{"formula": "amorphous mixed oxide of indium, gallium and zinc in the atomic proportions 4:1:1", "case": "O atom (bonded to 3 In; 2.47 Å from the defect) at an O vacancy (charge +2; the missing O was bonded to 3 In and 1 Ga; nearest metals Ga at 2.3 Å, In at 2.6 Å, In at 2.6 Å, In at 2.6 Å and Zn at 2.7 Å)", "xc": "HSE06 on r²SCAN geometries", "remark": "such values missed their lab check; a learned potential made the glass", "¹⁷O NMR quadrupolar coupling parameter C_Q [MHz]": 5.25}
{"formula": "amorphous In-Ga-O with In:Ga = 1:1", "case": "O atom (bonded to 1 In and 2 Ga; 3.41 Å from the defect) at interstitial H (charge -1; as H on metal; nearest metals Ga at 1.5 Å, Ga at 2.6 Å, Ga at 2.9 Å, In at 2.9 Å and Ga at 3.0 Å)", "xc": "HSE06 on r²SCAN geometries", "remark": "such values missed their lab check; a learned potential made the glass; usually not the lowest form at this charge; includes a lasting rearrangement of the glass", "¹⁷O NMR quadrupolar coupling parameter C_Q [MHz]": 4.93}
{"formula": "amorphous Ga-Zn-O with Ga:Zn = 1:1", "case": "O atom (bonded to 1 Ga and 2 Zn; 3.87 Å from the defect) at an O vacancy holding two H (charge +2; as one H on metal and a hydroxyl; the missing O was bonded to 2 Ga and 1 Zn; nearest metals Ga at 1.7 Å, Ga at 1.9 Å, Zn at 2.3 Å, Zn at 2.7 Å and Ga at 3.4 Å)", "xc": "LAK on r²SCAN geometries", "remark": "such values missed their lab check; a learned potential made the glass", "¹⁷O NMR quadrupolar coupling parameter C_Q [MHz]": 4.64}
{"formula": "amorphous In-Zn oxide (In:Zn = 1:2)", "case": "O atom (bonded to 2 In and 2 Zn; to 3 In and 1 Zn without the defect; 2.52 Å from the defect) at interstitial H (charge +1; as a hydroxyl; nearest metals Zn at 2.3 Å, Zn at 2.4 Å, In at 2.5 Å, Zn at 2.5 Å and Zn at 2.6 Å)", "xc": "HSE06 on r²SCAN geometries", "remark": "such values missed their lab check; a learned potential made the glass", "¹⁷O NMR quadrupolar coupling parameter C_Q [MHz]": -1.01}
{"formula": "amorphous In-Ga-Zn oxide (In:Ga:Zn = 5:1:6)", "case": "O atom (bonded to 2 In and 1 Zn; 3.85 Å from the defect) at an O vacancy holding one H (charge -1; as H on metal; the missing O was bonded to 3 In and 1 Zn; nearest metals Zn at 1.7 Å, In at 1.9 Å, In at 2.7 Å, Zn at 3.1 Å and In at 3.2 Å)", "xc": "DFT (r2SCAN)", "remark": "such values missed their lab check; a learned potential made the glass; metals trap two of the electrons, and in HSE06 such forms are almost never as stable as charge +1", "¹⁷O NMR quadrupolar coupling parameter C_Q [MHz]": 4.53, "asymmetry η_Q of the quadrupole coupling tensor": 0.13}
{"formula": "amorphous form of Ga2O3", "case": "O atom (bonded to 3 Ga; 3.33 Å from the defect) at an O vacancy (charge +2; the missing O was bonded to 3 Ga; nearest metals Ga at 1.9 Å, Ga at 2.1 Å, Ga at 2.4 Å, Ga at 3.5 Å and Ga at 3.5 Å)", "xc": "DFT (r2SCAN)", "remark": "such values missed their lab check; a learned potential made the glass", "¹⁷O NMR quadrupolar coupling parameter C_Q [MHz]": 5.64, "asymmetry η_Q of the quadrupole coupling tensor": 0.29}
{"formula": "amorphous Ga-Zn-O with Ga:Zn = 2:1", "case": "O atom (bonded to 3 Ga; 3.58 Å from the defect) at interstitial H (charge -1; as a hydroxyl; nearest metals Ga at 2.4 Å, Zn at 2.5 Å, Zn at 2.7 Å, Ga at 3.2 Å and Ga at 3.2 Å)", "xc": "HSE06 on r²SCAN geometries", "remark": "such values missed their lab check; a learned potential made the glass; metals trap two of the electrons", "¹⁷O NMR quadrupolar coupling parameter C_Q [MHz]": 6.35}
{"formula": "amorphous mixed oxide of indium, gallium and zinc in the atomic proportions 10:1:1", "case": "O atom (bonded to 3 In and 1 Ga; 2.74 Å from the defect) at an O vacancy holding two H (charge +2; as one H on metal and a hydroxyl; the missing O was bonded to 2 Ga and 1 Zn; nearest metals Ga at 1.8 Å, Zn at 1.9 Å, Ga at 2.8 Å, Ga at 3.2 Å and In at 3.5 Å)", "xc": "HSE06 on r²SCAN geometries", "remark": "such values missed their lab check; a learned potential made the glass", "¹⁷O NMR quadrupolar coupling parameter C_Q [MHz]": -2.80}
{"formula": "amorphous mixed oxide of indium, gallium and zinc in the atomic proportions 2:3:1", "case": "O atom (bonded to 1 In and 3 Ga; 3.23 Å from the defect) at interstitial H (charge +1; as a hydroxyl; nearest metals Ga at 2.6 Å, Ga at 2.6 Å, In at 2.7 Å, Zn at 2.8 Å and Ga at 2.8 Å)", "xc": "HSE06 on r²SCAN geometries", "remark": "such values missed their lab check; a learned potential made the glass; includes a lasting rearrangement of the glass", "¹⁷O NMR quadrupolar coupling parameter C_Q [MHz]": -3.48}
{"formula": "amorphous In-Ga-O with In:Ga = 2:1", "case": "O atom (bonded to 2 In and 1 Ga at 1.86 to 2.07 Å), defect-free, quenched sample 8", "xc": "HSE06 on r²SCAN geometries", "remark": "such values missed their lab check; a learned potential made the glass", "¹⁷O NMR quadrupolar coupling parameter C_Q [MHz]": 5.63}
{"formula": "amorphous In-Ga-Zn oxide (In:Ga:Zn = 3:1:1)", "case": "O atom (bonded to 3 In and 1 Zn at 2.00 to 2.28 Å), defect-free, quenched sample 5", "xc": "DFT (r2SCAN)", "remark": "such values missed their lab check; a learned potential made the glass", "¹⁷O NMR quadrupolar coupling parameter C_Q [MHz]": -1.42, "asymmetry η_Q of the quadrupole coupling tensor": 0.51}
{"formula": "amorphous In-Zn-O with In:Zn = 1:5", "case": "O atom (bonded to 2 In and 2 Zn; 3.24 Å from the defect) at an O vacancy (charge +2; the missing O was bonded to 1 In and 3 Zn; nearest metals Zn at 2.0 Å, Zn at 2.2 Å, Zn at 2.5 Å, In at 2.6 Å and In at 3.3 Å)", "xc": "DFT (r2SCAN)", "remark": "such values missed their lab check; a learned potential made the glass", "¹⁷O NMR quadrupolar coupling parameter C_Q [MHz]": -2.19, "asymmetry η_Q of the quadrupole coupling tensor": 0.58}
{"formula": "amorphous Ga-Zn oxide (Ga:Zn = 5:1)", "case": "O atom (bonded to 2 Ga and 1 Zn; 3.31 Å from the defect) at an O vacancy (charge 0; the missing O was bonded to 3 Ga; nearest metals Ga at 1.5 Å, Ga at 1.5 Å, Ga at 2.4 Å, Ga at 2.9 Å and Ga at 3.3 Å)", "xc": "DFT (r2SCAN)", "remark": "such values missed their lab check; a learned potential made the glass", "¹⁷O NMR quadrupolar coupling parameter C_Q [MHz]": 4.69, "asymmetry η_Q of the quadrupole coupling tensor": 0.76}
{"formula": "amorphous mixed oxide of indium, gallium and zinc in the atomic proportions 1:4:1", "case": "O atom (bonded to 1 In and 2 Ga; 2.94 Å from the defect) at interstitial H (charge +1; as a hydroxyl; nearest metals Ga at 2.4 Å, Zn at 2.5 Å, In at 2.6 Å, In at 2.8 Å and Zn at 3.4 Å)", "xc": "DFT (r2SCAN)", "remark": "such values missed their lab check; a learned potential made the glass", "¹⁷O NMR quadrupolar coupling parameter C_Q [MHz]": 4.94, "asymmetry η_Q of the quadrupole coupling tensor": 0.38}
{"formula": "amorphous In-Ga-O with In:Ga = 1:5", "case": "O atom (bonded to 3 Ga; 2.94 Å from the defect) at an O vacancy (charge 0; the missing O was bonded to 3 Ga; nearest metals Ga at 1.4 Å, Ga at 1.6 Å, Ga at 2.8 Å, Ga at 3.2 Å and Ga at 3.4 Å)", "xc": "HSE06 on r²SCAN geometries", "remark": "such values missed their lab check; a learned potential made the glass", "¹⁷O NMR quadrupolar coupling parameter C_Q [MHz]": 6.09}
{"formula": "amorphous In-Zn oxide (In:Zn = 5:1)", "case": "O atom (bonded to 4 In at 2.18 to 2.30 Å), defect-free, quenched sample 6", "xc": "HSE06 on r²SCAN geometries", "remark": "such values missed their lab check; a learned potential made the glass", "¹⁷O NMR quadrupolar coupling parameter C_Q [MHz]": 1.87}
{"formula": "amorphous mixed oxide of indium, gallium and zinc in the atomic proportions 3:2:1", "case": "O atom (bonded to 3 In at 2.03 to 2.12 Å), defect-free, quenched sample 6", "xc": "DFT (r2SCAN)", "remark": "such values missed their lab check; a learned potential made the glass; the sign means little, as η is near 1", "¹⁷O NMR quadrupolar coupling parameter C_Q [MHz]": 4.93, "asymmetry η_Q of the quadrupole coupling tensor": 0.98}
{"formula": "amorphous mixed oxide of indium, gallium and zinc in the atomic proportions 2:1:3", "case": "O atom (neighbours Zn at 1.91 Å (which has 4 O), Zn at 1.93 Å (4 O), Zn at 1.96 Å (4 O); 3.11 Å from the defect) at an O vacancy (charge +2; the missing O was bonded to 2 In and 2 Zn; nearest metals Zn at 1.8 Å, In at 2.6 Å, Zn at 2.6 Å, In at 2.7 Å and In at 3.4 Å)", "xc": "LAK on r²SCAN geometries", "remark": "such values missed their lab check; a learned potential made the glass; includes a lasting rearrangement of the glass", "¹⁷O NMR quadrupolar coupling parameter C_Q [MHz]": 2.09, "asymmetry η_Q of the quadrupole coupling tensor": 0.48}
{"formula": "amorphous In-Ga-O with In:Ga = 3:1", "case": "O atom (bonded to 3 In; 3.12 Å from the defect) at an O vacancy holding one H (charge -1; as H on metal; the missing O was bonded to 4 In; nearest metals In at 2.0 Å, In at 2.3 Å, In at 2.3 Å, In at 2.3 Å and In at 3.6 Å)", "xc": "HSE06 on r²SCAN geometries", "remark": "such values missed their lab check; a learned potential made the glass; it may ionize in a larger cell; metals trap two of the electrons, and in HSE06 such forms are almost never as stable as charge +1", "¹⁷O NMR quadrupolar coupling parameter C_Q [MHz]": 4.75}
{"formula": "amorphous InGaZnO4 (cooled at 3 K/ps)", "case": "O atom (bonded to 1 In, 2 Ga and 1 Zn; 3.07 Å from the defect) at an O vacancy holding one H (charge -1; as H on metal; the missing O was bonded to 3 Ga; nearest metals Ga at 1.7 Å, Ga at 2.0 Å, Ga at 2.2 Å, Ga at 3.0 Å and Zn at 3.3 Å)", "xc": "DFT (r2SCAN)", "remark": "such values missed their lab check; a learned potential made the glass; metals trap two of the electrons, and in HSE06 such forms are almost never as stable as charge +1", "¹⁷O NMR quadrupolar coupling parameter C_Q [MHz]": -3.54, "asymmetry η_Q of the quadrupole coupling tensor": 0.53}
{"formula": "amorphous mixed oxide of indium, gallium and zinc in the atomic proportions 1:3:6", "case": "O atom (bonded to 1 Ga and 2 Zn; 2.56 Å from the defect) at an O vacancy holding one H (charge -1; as H on metal; the missing O was bonded to 2 Ga and 1 Zn; nearest metals Ga at 1.7 Å, Zn at 1.9 Å, Ga at 2.5 Å, Zn at 3.2 Å and Ga at 3.3 Å)", "xc": "HSE06 on r²SCAN geometries", "remark": "such values missed their lab check; a learned potential made the glass; it may ionize in a larger cell; metals trap two of the electrons, and in HSE06 such forms are almost never as stable as charge +1; the sign means little, as η is near 1", "¹⁷O NMR quadrupolar coupling parameter C_Q [MHz]": -3.31}
{"formula": "amorphous mixed oxide of indium, gallium and zinc in the atomic proportions 2:1:2", "case": "O atom (bonded to 2 In and 2 Zn; 3.38 Å from the defect) at an O vacancy holding two H (charge 0; as two H on metals; the missing O was bonded to 3 In and 1 Zn; nearest metals In at 2.0 Å, Zn at 2.1 Å, In at 2.2 Å, In at 2.3 Å and Zn at 3.6 Å)", "xc": "LAK on r²SCAN geometries", "remark": "such values missed their lab check; a learned potential made the glass; the sign means little, as η is near 1", "¹⁷O NMR quadrupolar coupling parameter C_Q [MHz]": 2.16}
{"formula": "amorphous Ga-Zn oxide (Ga:Zn = 1:5)", "case": "O atom (bonded to 4 Zn at 1.96 to 2.03 Å) (the 3rd highest in coupling of 3 such), defect-free, quenched sample 7", "xc": "HSE06 on r²SCAN geometries", "remark": "such values missed their lab check; a learned potential made the glass", "¹⁷O NMR quadrupolar coupling parameter C_Q [MHz]": -2.66}
{"formula": "amorphous mixed oxide of indium, gallium and zinc in the atomic proportions 1:3:2", "case": "O atom (bonded to 1 In and 3 Ga at 1.89 to 2.21 Å), defect-free, quenched sample 6", "xc": "HSE06 on r²SCAN geometries", "remark": "such values missed their lab check; a learned potential made the glass; the sign means little, as η is near 1", "¹⁷O NMR quadrupolar coupling parameter C_Q [MHz]": 3.66}
{"formula": "amorphous Ga-Zn-O with Ga:Zn = 1:2", "case": "O atom (bonded to 2 Ga and 2 Zn at 1.87 to 2.13 Å), defect-free, quenched sample 4", "xc": "DFT (r2SCAN)", "remark": "such values missed their lab check; a learned potential made the glass", "¹⁷O NMR quadrupolar coupling parameter C_Q [MHz]": -1.41, "asymmetry η_Q of the quadrupole coupling tensor": 0.48}
{"formula": "amorphous In-Zn-O with In:Zn = 1:1", "case": "O atom (bonded to 2 In and 2 Zn; 3.35 Å from the defect) (the lower in coupling of 2 such) at an O vacancy (charge 0; the missing O was bonded to 1 In and 2 Zn; nearest metals Zn at 1.7 Å, In at 1.8 Å, Zn at 2.3 Å, Zn at 3.4 Å and Zn at 3.5 Å)", "xc": "LAK on r²SCAN geometries", "remark": "such values missed their lab check; a learned potential made the glass; the structure isn't a minimum in HSE06", "¹⁷O NMR quadrupolar coupling parameter C_Q [MHz]": -1.09}
{"formula": "amorphous In-Zn-O with In:Zn = 1:3", "case": "O atom (bonded to 3 Zn at 1.85 to 1.89 Å), defect-free, quenched sample 6", "xc": "HSE06 on r²SCAN geometries", "remark": "such values missed their lab check; a learned potential made the glass", "¹⁷O NMR quadrupolar coupling parameter C_Q [MHz]": 4.81}